Calculated properties

Q: What does DFT-r2SCAN give for Na2Sn(CO3)(SO4) (P21/m)?
A: The NN C–O separation is 1.24 Å, the NN S–O separation is 1.46 Å, the NN Sn–O separation is 2.21 Å and the NN Na–O separation is 2.31 Å.

Q: What does DFT-r2SCAN give for the Sc-Ir-Ga compound ScIr<sub>2</sub>Ga (P4/mmm, #123)?
A: The density of states at the Fermi level with spin-orbit coupling is 0.28 per eV per atom.

Task: estimate the DFT-r2SCAN result for La<sub>2</sub>Pd<sub>6</sub>GeB (R-3m, #166).
Answer: bare intraband plasma frequency ħω_p 3.01 eV, lowest unscreened intraband plasma energy over electric-field directions 2.41 eV, lowest-energy plasmon 10.72 eV, absorptance averaged over the solar spectrum in the opaque limit 47 %, luminous transmittance of a 10 nm thick film 29 % and width of the hyperbolic region 0.00 eV

Q: What does DFT-r2SCAN give for the Ta-V-Pd compound TaV<sub>2</sub>Pd<sub>8</sub> (C2/m, #12)?
A: The magnitude of the spin contribution to the vanadium magnetic moment in the presence of SOC is 1.77 μB.